First-principles data

With HISS, we obtain for interstitial hydrogen in amorphous indium germanium oxide (In:Ge = 5:1) (site-averaged) (remark: a learned potential made the glass; not checked against measurements; some of its traps are shallow in r2SCAN, and may ionise in a larger cell) a transition level below conduction band (+1/-1) of -0.64 eV and a transition level below conduction band (+1/-1, after any downhill hop at each charge) of -0.65 eV.
Calculations on the reaction CH3NH2* → CH2NH2* + H* on Al/Cu-terminated θ-CuAl2(101) with rev-vdW-DF2 (remark: not checked against measurements) yield a reaction energy (each species adsorbed separately) of 0.33 eV.
Calculations on the Sc_Al–V_Al complex in AlN (μ_tot(q = +1) = 2 μB, μ_tot(q = 0) = 3 μB, q = 0 in a metastable atomic configuration) with HSE06 (remark: the spin is unsure; may be a broken-symmetry spin state; the pair isn't bound at some charges; such barriers missed their lab check, and real ones can be far lower) yield a classical capture barrier from the configuration-coordinate curves (hole capture at charge 0) of 0.09 eV and a Marcus capture barrier (hole capture at charge 0) of 0.11 eV.
Calculations on substitutional Sc at the Mo site 1.2 Å below the Si-terminated (10-11) surface of hexagonal MoSi2 with BEEF-vdW on rescaled rev-vdW-DF2 geometries (remark: the same calculation in rev-vdW-DF2 missed its lab check on pure metals) yield a substitution energy (Sc taken from solid Sc, Mo returned to solid Mo) of -0.27 eV and a segregation energy (from the like site 4.6 Å deep, negative if this site is favored) of -0.85 eV.
Calculations on S on Si's site next to Se on Si's site in diamond cubic Si in Fd-3m (charge +1, C3v symmetry) with PBEsol at r2SCAN's lattice yield a mean distance from S to 3 Si neighbours (for the defect's S, 64-site cell, one k-point) of 2.290 Å.
With HSE06, we obtain for the Al_Si–Si_N complex in beta-Si3N4 (charge +1, spin 1/2, on the N site with 3 Si at a mean 1.73 Å, about C1 symmetry, nucleus: Si with 3 N at 1.71 to 1.73 Å and 1 Si at 2.21 Å, 2.21 Å from the atom with the most spin) (remark: this charge is never the stable one; the isotropic part lacks core polarization) an isotropic ²⁹Si hyperfine coupling a of -23.7 MHz and an axial ²⁹Si hyperfine coupling b (A∥ = a + 2b) of -4.56 MHz.
Calculations on Li on Sc's site in ScAl7N8 in Cm (an ordered alloy) with DD-RSH-CAM yield a zero phonon line (electron capture at charge -1) of 3.37 eV, a relaxation energy (electron capture at charge -1) of 0.92 eV, a mean phonon energy (electron capture at charge -1) of 75 meV, a lower bound on the Huang Rhys factor (electron capture at charge -1) of 12.3, a classical barrier to nonradiative capture (electron capture at charge -1) of 1.64 eV and an emission peak if radiative (electron capture at charge -1) of 2.45 eV.
Calculations on an In atom (bonded to 5 O; to 6 O without the defect; 3.93 Å from the defect) at an O vacancy holding two H (charge +2; as one H on metal and a hydroxyl; the missing O was bonded to 1 In and 2 Zn; nearest metals Zn at 1.9 Å, Zn at 2.0 Å, In at 2.1 Å, In at 3.3 Å and Ga at 3.4 Å) in a-In–Ga–Zn–O with cation ratio In:Ga:Zn = 3:1:2 with HSE06 on r2SCAN geometries (remark: such values missed their lab check, which had only other elements; a learned potential made the glass) yield a quadrupole coupling C_Q of ¹¹⁵In of 282 MHz.
Calculations on the TaCl4–Cl bond-breaking step TaCl5* → TaCl4* + Cl* on Al-terminated Al3Ta(110) with 3.6 CH3CH(CH2)CH3 nm⁻² preadsorbed (slab cell with a surface area of 1.4 nm²) with optB88-vdW//rev-vdW-DF2 (remark: the same calculation in rev-vdW-DF2 missed its lab check on clean surfaces' barriers; the layer rearranges into a higher form than its reference, and a lower one may exist) yield an activation barrier from the adsorbed reactant of 0.30 eV, an energy of the transition state relative to the gas-phase reactant of -0.23 eV and an energy of the transition state less that on the clean surface, both relative to the gas of 1.80 eV.
Calculations on the recoil ejection of GeF from the surface of p(2×2)-reconstructed Ge(100) slab (initially adsorbate-free, tilted dimers) with HF added at an areal density of 3.1 nm⁻² (entire GeF fragment knocked perpendicularly away from the surface, initially held by 3 Ge–Ge bonds with its Ge atom 1.66 Å lower than the highest atom, lateral cell area 1.28 nm², 0 K) with r2SCAN molecular dynamics (remark: this method missed its lab check on differences between elements' cohesive energies; a weaker kick sends it skimming sideways, and might free it in the end; the threshold for a recoil of one of its atoms alone could be quite different) yield a threshold recoil energy of 6.59 eV and a ratio of the threshold recoil energy to the frozen-atom removal energy of 1.30.
With r2SCAN, we obtain for Mo substituting for Al at the Σ5 (210)[001] symmetric tilt grain boundary in CsCl-type RuAl (most stable site, one solute atom per 1.19 nm²) a shortest Mo-Ru distance from the solute of 2.55 Å, a shortest Mo-Al distance from the solute of 2.86 Å, a Bader charge of the Mo solute of 0.84 e and a Voronoi volume of the Mo solute of 14.4 Å³.
Calculations on a Si atom (bonded to 3 Cl and Si, and to O of the surface) of intact adsorbed Si2Cl6 on bare monoclinic ZrO2(-111) (coverage 0.75 per nm²) with HSE06 ΔSCF on r2SCAN+rVV10 geometries (remark: its lab check passed, but had no case like this; at best metastable, as a reacted form is lower) yield a core-level Si 2p3/2 binding energy (from the vacuum level of the adsorbate-free surface, calibrated to one measured line) of 107.72 eV.